Computed values

Cs2NaMnH6 [P-3m1], neutral Na vacancy, 60-atom cell; r²SCAN; average outward relaxation of the first-neighbor shell around the defect: 0.040 Å; maximum atomic displacement in the host lattice: 0.143 Å